Simulation summary

Ru substituting for Si at the coincidence interface of C54 TiSi2(001) with Ru(0001), most stable site, one solute atom per 0.79 nm², matched at 1:3 surface cells, rotated by 29.9°, Ru strained by 2% and 1.4%, with a the shortest axis and c the longest by r2SCAN (remark: an idealized interface, with no sites tried inside the Ru) => shortest Ru-Si distance from the solute 2.50 Å, shortest Ru-Ti distance from the solute 2.50 Å, shortest Ru-Ru distance from the solute 2.71 Å, Bader charge of the Ru solute -0.73 e, Voronoi volume of the Ru solute 13.5 Å³